In diffusion in fcc Cu (bulk) by DFT-r2SCAN (remark: this method missed its lab check) → Q<sub>d</sub>, including any defect formation 1.69 eV